Calculated properties

Within PBEsol, ordered Mg0.5Zn0.5Te in P3m1, trigonal ((0001) plane strained biaxially by -0.8%) (remark: without LO-TO splitting) is found to have a highest phonon wavenumber at q = 0 (without LO–TO splitting) of 267 cm⁻¹.

ordered Cd0.5Hg0.5Te in P-4m2, tetragonal was studied in PBE+D3 (remark: without LO-TO splitting), where its highest phonon wavenumber at q = 0 (without LO–TO splitting) equals 164 cm⁻¹.

Ti3ReS4Se4 in P-6m2 was studied in PBE+D3(BJ), where its average volume per atom equals 19 Å³ per atom.

RuCo4Si10 in C2/m (+0.75% uniaxial strain along [010]) was studied in PBE, where its longest Co bond length in the first coordination shell equals 2.397 Å and its average Poisson strain equals -0.265 %.

L12 ScPt3 in Pm-3m, cubic was studied in PBEsol, where its lowest Γ-point phonon frequency excluding acoustic modes (imaginary reported as negative) equals 123.9 cm⁻¹.

Y6AlC2Pb in P4/mmm (-2% biaxial strain in the (001) plane) was studied in WC, where its average volume per atom equals 22 Å³ per atom.

Al4Ga3N5As2 in R3m, rhombohedral was studied in PET-OMat-S (machine-learned potential), where its bulk modulus B0 equals 61 GPa.

TlPbBr3 in Pm-3m, cubic was studied in PBEsol, where its ΔHf equals -0.9 eV/atom.

Ti3NbAl2C2 in P3m1 was studied in SevenNet-l3i5 (machine-learned potential), where its average volume per atom equals 14 Å³ per atom.

In2NiAg in F-43m, cubic was studied in r2SCAN (remark: without LO-TO splitting), where its highest phonon wavenumber at q = 0 (without LO–TO splitting) equals 151 cm⁻¹.

Within MACE-MPA-0 (machine-learned potential), GaAlPSb in P3m1 (+2.25% shear strain between [1-100] and [0001]) is found to have a strain energy of 1.195 meV atom⁻¹ and a shear stress τ of 0.665 GPa.

Within PBEsol, ordered Ge0.75Sn0.25 in R3m, rhombohedral is found to have a density of electronic states g(E) within roughly 0.2 eV on either side of the Fermi level of 0.072 states/eV per atom.

Within PBE, In3Al2As2Sb3 in Imm2 is found to have an a-axis length of 4.443 Å, a length of lattice vector b of 4.445 Å, a cell parameter along the c axis of 31.30 Å, a mass per unit volume of 4.908 g cm⁻³ and a mean nearest-neighbour (NN) spacing of 2.680 Å.

Within PBEsol+D3(BJ)-ATM, TiSi3O8 in P-4m2, tetragonal (+2% axial strain in the [001] direction) is found to have an electron effective mass of 3.35 m_0.

rutile ZnF2 was studied in PBEsol, where its bulk modulus B0 equals 113 GPa. As measured, it has a bulk modulus of 105 GPa.

Within PBEsol, ordered Al0.2Ga0.8 in P4/nbm, tetragonal (remark: doubtful) is found to have a mean nearest-neighbour (NN) spacing of 2.634 Å.